Calculated properties

| Crystal | Space group | System | Functional | Remark | Result |
|---|---|---|---|---|---|
| GaIn₇Se₈ | Cm, #8 | two-dimensional structure, 1 layer | r²SCAN+D3(BJ)-ATM | doubtful | VBM depth below vacuum 6.17 eV |
| Zn₃MgCa₂ | R-3m, #166 | neutral Znᵢ, 24-atom cell | r2SCAN | - | D(E) averaged from about 0.4 eV below to about 0.4 eV above EF 0.478 states/eV per atom |